Computed values

CN2Pb (Pnma), free-standing 2D crystal, 1 layer
functional: MS1
electron affinity: 2.14 eV